With GGA-PBE, we obtain for GeO6Si2 [C222] a formation energy of -2.23 eV per atom.

With GGA-PBEsol, we obtain for GeSi [P3m1] a formation energy of 0.02 eV per atom.

With MACE-MPA-0 (machine-learned potential), we obtain for AgCd2OH3 [P4/mmm] a formation energy of 0.03 eV per atom.

With rev-vdW-DF2, we obtain for SeTe3WZr [P3m1] a formation energy of -0.51 eV per atom.